* Ag4Zn4Al (I4/mmm): r2SCAN formation energy from the elements -0.02 eV/atom
* Ra2SrSe3 (radium strontium selenide) (P-3m1): r2SCAN+rVV10 formation energy from the elements -2.27 eV/atom
* intermetallic Y4Rh4Ga (C2/m): r2SCAN formation energy from the elements -0.87 eV/atom
* LaIrAl6 (P4/mmm): r2SCAN formation energy from the elements -0.60 eV/atom
* LuCrF6 (lutetium chromium fluoride) (Fm-3m): r2SCAN+U formation energy from the elements -3.69 eV/atom
* intermetallic TaWMn4 (P-3m1): r2SCAN formation energy from the elements 0.01 eV/atom
* intermetallic YZr2Rh2 (I4/mmm): r2SCAN formation energy from the elements -0.66 eV/atom
* C22H26N4O2S2 (P-1): r2SCAN+rVV10 formation energy from the elements -0.15 eV/atom
* intermetallic La4Rh7Bi6 (Im-3m): r2SCAN formation energy from the elements -0.67 eV/atom
* intermetallic Cu3Au3Zn2 (Immm): r2SCAN formation energy from the elements -0.12 eV/atom
* CaBi2O4 (calcium bismuth oxide) (R-3m): r2SCAN+rVV10 formation energy from the elements -1.82 eV/atom
* IrPd (Pmmn): r2SCAN formation energy from the elements 0.08 eV/atom
* TiPo (P6_3/mmc): r2SCAN formation energy from the elements -0.39 eV/atom
* Ce5YS6 (cerium yttrium sulfide) (C2/m): r2SCAN formation energy from the elements -2.33 eV/atom
* intermetallic Mg3In2Al (Cmmm): r2SCAN formation energy from the elements -0.07 eV/atom
* VPdSi (vanadium palladium silicide) (Pnma): r2SCAN formation energy from the elements -0.58 eV/atom
* MnPdSb6 (manganese palladium antimonide) (C2/m): r2SCAN+rVV10 formation energy from the elements -0.16 eV/atom
* intermetallic Y6Al2Sn (Immm): r2SCAN formation energy from the elements -0.44 eV/atom
* intermetallic ScNi4Bi (F-43m): r2SCAN formation energy from the elements -0.21 eV/atom
* Cs3Tl3PbI8 (cesium thallium lead iodide) (R-3m): r2SCAN+rVV10 formation energy from the elements -1.11 eV/atom
* intermetallic Ca2Ag4GaAl3 (P-4m2): r2SCAN formation energy from the elements -0.25 eV/atom
* La8IrPt3Te4 (lanthanum iridium platinum telluride) (R-3m): r2SCAN+rVV10 formation energy from the elements -1.46 eV/atom
* Y8GeTe3S3 (R-3m): r2SCAN+rVV10 formation energy from the elements -1.71 eV/atom
* Y3RhAu (P-1): r2SCAN formation energy from the elements -0.70 eV/atom